compound; space group; functional; ΔHf [eV per atom]
Cd2Pb2PSb3; C2; HSE06 hybrid DFT; 0.03
Pb3CdS2Se2; R3m; r2SCAN meta-GGA; -0.67